Calculated properties

Al$_3$InAu$_2$ in No. 42
functional: MACE-MPA-0 (machine-learned potential)
minimum optical phonon frequency ω$_{min}$ at the Γ point (imaginary modes negative): 19.86 cm⁻¹

AlInSb$_2$ in No. 156, uniaxial [11$\bar{2}$0] strain of +2%, laterally clamped
functional: PET-OMAD-S (machine-learned potential)
minimum optical phonon frequency ω$_{min}$ at the Γ point (imaginary modes negative): 39.17 cm⁻¹

Ga$_2$InScO$_6$ in No. 146
functional: MACE-MPA-0 (machine-learned potential)
minimum optical phonon frequency ω$_{min}$ at the Γ point (imaginary modes negative): 141.0 cm⁻¹

ZnSiN$_2$ in No. 156, (0001) biaxial strain, ε = +1.5%
functional: vdW-DF-cx
minimum optical phonon frequency ω$_{min}$ at the Γ point (imaginary modes negative): 158.8 cm⁻¹

Ti2S3Se in P3m1
functional: GFN1-xTB (tight binding)
remark: doubtful: it relaxed to a cell whose proportions differ from the given one's by over 8%
minimum optical phonon frequency ω$_{min}$ at the Γ point (imaginary modes negative): -31.97 cm⁻¹

L10 GaTi, +2.4% biaxial (001) strain at constant perpendicular cell length
functional: PBEsol
minimum optical phonon frequency ω$_{min}$ at the Γ point (imaginary modes negative): 188.1 cm⁻¹

Zn$_5$SSe$_2$Te$_2$ in No. 44
functional: PET-OMAD-S+D3(BJ) (machine-learned potential)
minimum optical phonon frequency ω$_{min}$ at the Γ point (imaginary modes negative): 40.47 cm⁻¹

Ga$_3$InSe$_3$S in No. 156, (0001) biaxial strain, ε = -2%
functional: PBE+D3(BJ)
minimum optical phonon frequency ω$_{min}$ at the Γ point (imaginary modes negative): 18.91 cm⁻¹

NaAu2 in Fd-3m, -1% biaxial strain in the (001) plane
functional: PBEsol
minimum optical phonon frequency ω$_{min}$ at the Γ point (imaginary modes negative): 49.70 cm⁻¹

RhRu$_3$N in No. 221
functional: PET-OMat-S (machine-learned potential)
minimum optical phonon frequency ω$_{min}$ at the Γ point (imaginary modes negative): -166.3 cm⁻¹

HfZrSiTa in Pm
functional: PET-MAD-S 1.6 (machine-learned potential)
minimum optical phonon frequency ω$_{min}$ at the Γ point (imaginary modes negative): 49.27 cm⁻¹

CdSn$_2$SeTe$_2$ in No. 156, at the lattice parameters of Sn$_2$GeSeTe$_2$
functional: PET-OMat-S (machine-learned potential)
minimum optical phonon frequency ω$_{min}$ at the Γ point (imaginary modes negative): 35.56 cm⁻¹

Nb$_2$CSb in No. 194, at the lattice parameters of Nb$_2$CAs
functional: PBEsol
minimum optical phonon frequency ω$_{min}$ at the Γ point (imaginary modes negative): 125.1 cm⁻¹

YGdP$_2$ in No. 166
functional: PET-OMat-S (machine-learned potential)
minimum optical phonon frequency ω$_{min}$ at the Γ point (imaginary modes negative): 112.5 cm⁻¹

In$_7$P$_6$As in No. 8
functional: PET-MAD-S 1.6 (machine-learned potential)
minimum optical phonon frequency ω$_{min}$ at the Γ point (imaginary modes negative): 50.31 cm⁻¹

Ga$_2$InSb$_3$ in No. 119, +2.4% biaxial (100) strain at constant perpendicular cell length
functional: r2SCAN
minimum optical phonon frequency ω$_{min}$ at the Γ point (imaginary modes negative): 44.75 cm⁻¹